DFT results

Calculations on a Ta antisite on the Cu site (Ta_Cu) in Tl3Cu3Ta2S8 [C2] (site 4c at 0.13 0.25 0.68) with r2SCAN+rVV10 with HSE06 band edges yield a ZPL energy for hole capture by the 0 charge state of 1.44 eV, a Franck–Condon relaxation energy on hole trapping by the 0 charge state of 0.24 eV, an avg. phonon energy (h⁺ capture at q = 0) of 23 meV, a lower bound on the HR factor for hole capture at charge 0 of 10.7, a classical barrier for nonradiative hole capture in charge state 0 of 1.48 eV and a peak emission energy E_em for hole capture at charge 0 (if radiative) of 1.20 eV.
With r2SCAN, we obtain for a Hf3SiN(1 3 0) slab [Cmcm] (outermost layer Si, subsurface Hf) a surface energy of 1.78 J m⁻².
With r2SCAN+rVV10 with HSE06 band edges, we obtain for a Pb dopant on a Bi site (Pb_Bi) in Bi3B5O12 [Pnma] (site 4c at 0.04 0.25 0.19) (remark: further charges may be stable) a no-phonon line energy for electron trapping by the defect in charge state 0 of 3.80 eV, a lattice relaxation energy for electron capture by the 0 charge state of 1.39 eV, a mean phonon energy ħω for electron capture at q = 0 of 73 meV, a lower limit on the Huang–Rhys factor for electron capture by a center of charge 0 of 19.0, a classical CC-diagram barrier to nonradiative electron trapping by a defect of charge 0 of 1.05 eV and a photoluminescence peak energy for radiative recombination of a conduction-band electron with the defect in charge state 0 of 2.41 eV.
Calculations on a Cl dopant on an O site (Cl_O) in T-yttrium orthotantalate with r2SCAN with HSE06 band edges (remark: further charges may be stable) yield a ZPL energy for hole capture by the 0 charge state of 4.39 eV, a Franck–Condon relaxation energy on hole trapping by the 0 charge state of 0.91 eV, an avg. phonon energy (h⁺ capture at q = 0) of 79 meV, a lower bound on the HR factor for hole capture at charge 0 of 11.6, a classical barrier for nonradiative hole capture in charge state 0 of 3.33 eV and a peak emission energy E_em for hole capture at charge 0 (if radiative) of 3.48 eV.
Calculations on BaCaNi [C2/m] with r2SCAN+rVV10 yield a net magnetic moment μ of 0.04 Bohr magnetons per atom.
With r2SCAN, we obtain for a (1 1 1) slab of damiaoite (PtIn2) (outermost layer In, subsurface Pt) an average surface stress (f_xx + f_yy)/2 (positive in tension) of 1.0 N/m.
Calculations on a Ti3GeC(0 0 1) slab [Cmcm] (outermost layer TiGe, subsurface Ti) with r2SCAN yield an electron work function of 4.08 eV.
With r2SCAN, we obtain for a L10-ordered MnIr(1 0 0) slab (outermost layer half a layer of Mn, subsurface Ir) an outward displacement of the outermost Mn atoms relative to the slab centre of -0.14 Å.